gas-phase reaction Ru(CO)3 → Ru(CO)2 + CO; a collision-limit estimate on ωB97M-V//PBE0-D3(BJ) (remark: not checked against measurements; a ground state's spin is unsure); log10 of an upper bound on the high-pressure rate constant in s⁻¹ (200 °C): 1.0; log10 of an upper bound on the high-pressure rate constant in s⁻¹ (300 °C): 3.9; log10 of an upper bound on the high-pressure rate constant in s⁻¹ (400 °C): 5.9
gas-phase reaction Ga(NMe2)2(OiPr) → Ga(NMe2)(OiPr) + NMe2; a collision-limit estimate on r2SCAN-D4//PBE0-D3(BJ) (remark: not checked against measurements); log10 of an upper bound on the high-pressure rate constant in s⁻¹ (200 °C): -9.9; log10 of an upper bound on the high-pressure rate constant in s⁻¹ (300 °C): -4.7; log10 of an upper bound on the high-pressure rate constant in s⁻¹ (400 °C): -1.1
gas-phase reaction HfCl3(OEt) → HfCl2(OEt) + Cl; a collision-limit estimate on PBE0-D3(BJ) (remark: not checked against measurements); log10 of an upper bound on the high-pressure rate constant in s⁻¹ (200 °C): -38.2; log10 of an upper bound on the high-pressure rate constant in s⁻¹ (300 °C): -28.5; log10 of an upper bound on the high-pressure rate constant in s⁻¹ (400 °C): -21.7
the gas-phase reaction ZnMe(nPr) → ZnMe + nPr; a collision-limit estimate on ωB97M-V//PBE0-D3(BJ) (remark: not checked against measurements); log10 of an upper bound on the high-pressure rate constant in s⁻¹ (200 °C): -13.0; log10 of an upper bound on the high-pressure rate constant in s⁻¹ (300 °C): -7.5; log10 of an upper bound on the high-pressure rate constant in s⁻¹ (400 °C): -3.6
the gas-phase reaction Fe(CO)4(CNMe) → Fe(CO)3(CNMe) + CO, CNMe: methyl isocyanide; a collision-limit estimate on PBE0-D3(BJ) (remark: not checked against measurements; a ground state's spin is unsure); log10 of an upper bound on the high-pressure rate constant in s⁻¹ (200 °C): 2.8; log10 of an upper bound on the high-pressure rate constant in s⁻¹ (300 °C): 5.9; log10 of an upper bound on the high-pressure rate constant in s⁻¹ (400 °C): 8.0
gas-phase reaction Ga(tfac)3 → Ga(tfac)2 + tfac, tfac: trifluoroacetylacetonato; a collision-limit estimate on ωB97M(2)//PBE0-D3(BJ) (remark: not checked against measurements); log10 of an upper bound on the high-pressure rate constant in s⁻¹ (200 °C): -24.2; log10 of an upper bound on the high-pressure rate constant in s⁻¹ (300 °C): -16.2; log10 of an upper bound on the high-pressure rate constant in s⁻¹ (400 °C): -10.5
gas-phase reaction IrCl3 → IrCl2 + Cl; a collision-limit estimate on r2SCAN-D4//PBE0-D3(BJ) (remark: not checked against measurements; spin-orbit coupling is treated only roughly); log10 of an upper bound on the high-pressure rate constant in s⁻¹ (200 °C): -14.0; log10 of an upper bound on the high-pressure rate constant in s⁻¹ (300 °C): -8.9; log10 of an upper bound on the high-pressure rate constant in s⁻¹ (400 °C): -5.4
gas-phase reaction Fe(cod)(CO)3 → Fe(CO)3 + cod, cod: 1,5-cyclooctadiene; a collision-limit estimate on r2SCAN-D4//PBE0-D3(BJ) (remark: not checked against measurements); log10 of an upper bound on the high-pressure rate constant in s⁻¹ (200 °C): -3.2; log10 of an upper bound on the high-pressure rate constant in s⁻¹ (300 °C): 1.1; log10 of an upper bound on the high-pressure rate constant in s⁻¹ (400 °C): 4.1